Simulation summary

We ran SevenNet-0 (machine-learned potential) on trigonal Hf<sub>3</sub>C<sub>2</sub>O [P-3m1, No. 164] (remark: without LO-TO splitting) and found that its highest Γ-point phonon frequency is 572 cm⁻¹.